Calculated properties

2H-WS2, N substitutional on S, spin state with total moment 1 μB for defect charge 0 and 0 μB for defect charge -1 / HSE06 / mass-weighted displacement ΔQ between the charge states (0/-1) 0.53 amu^½ Å / largest displacement of an atom between the charge states (0/-1) 0.03 Å
gas-phase dissociation Y(NH2)(NMe2)2 → Y(NMe2)2 + NH2 / r2SCAN-D4//ωB97X-D3(BJ) (remark: not checked against measurements) / bond dissociation energy at 0 K 3.93 eV
NbOI2-type NbOFCl monolayer, F above / Cl below, geometry optimization started from a polar phase / PBEsol (remark: not checked against measurements; another form is lower than the polar one) / valence band maximum relative to the vacuum above -6.340 eV / conduction band minimum relative to the vacuum above -5.931 eV
α-GaN, N-Mn pair (N_i–Mn_Ga), charge 0, spin 5/2, about C1 symmetry, nucleus: Ga with 4 N at 1.91 to 1.96 Å, 3.38 Å from the atom with the most spin / PBEsol on HSE06 geometries (remark: a state with opposed spins is lower; not HSE06's ground state) / quadrupole coupling eQVzz/h of ⁶⁹Ga 32.2 MHz / net spin on the atom (in its Voronoi cell) 0.042 electrons
SrF2 (111) surface, reaction SrBr* + F* + HBr(g) → SrBr2* + HF(g) at a top Sr atom (originally bonded to 7 F), in-plane supercell area: 1.29 nm2 / ωB97M-V//r2SCAN+rVV10 (remark: not checked against measurements; a state may be metastable) / reaction energy of the ligand's uptake -0.20 eV
unterminated amorphous InGaZnO4, reaction TiCl4 → TiCl3* + Cl* (dissociative adsorption), computational cell spanning 1.16 nm^2 / rev-vdW-DF2//r2SCAN+rVV10 (remark: r2SCAN+rVV10 missed its lab check on barriers; a lower path may exist; one patch of a glass that a learned potential made) / activation barrier (from the adsorbed state) 0.34 eV / transition-state energy (relative to the separated reactants) -2.31 eV / reverse barrier 0.33 eV
SiH3(NMe2) adsorbed on bare Si(111), with adatoms and rest atoms (2×2), coverage 0.65 per nm², reacted: split into SiH3 (on Si) and C2H6N (on Si), 1 Si-N bond opened / HSE06-D3//r2SCAN+rVV10 (remark: the same calculation in r2SCAN+rVV10 missed its lab check; other products may be lower) / reactive adsorption energy from the gas (negative if exothermic) -2.33 eV
cassiterite (SnO2), Hg substitutional on Sn, spin state with total moment 1 μB for defect charge -1 and 0 μB for defect charge -2 / HISS + one-dimensional multiphonon theory with HSE06 coupling (remark: such values missed their lab check badly, and real capture can be far faster) / direct multiphonon capture cross-section at 300 K (electron capture at charge -1) 1.9e-18 cm²